Computed values

compound & system & functional & remark & energy of the final state relative to the neutral passivated site alone and a hole at the valence edge of 4H-SiC [eV] \\
\hline
C adatom with one dangling bond and three Si back-bonds, positioned over a second-layer C, near the 4H-SiC/nitrided SiO$_2$ interface on the polar faces & 0.5 Å into the amorphous SiO2 from interface 1, the Si face, (0001), of 4H-SiC against nitrided SiO2, total charge +1, reaction: C-H → bare C + H in a nearby bond & r2SCAN meta-GGA & one path at one site in one model; the bonds that change differ from those named; an end point may not be fully relaxed; the path dips below its end; the same calculation in HSE06 missed its lab check & 2.56 \\